Simulation summary

Compound & Space group & Method & Bulk modulus [GPa] \\
\hline
Zr$_{2}$Sn & P6$_{3}$/mmc, hexagonal & PET-MAD-S 1.6 (machine-learned potential) & 106 \\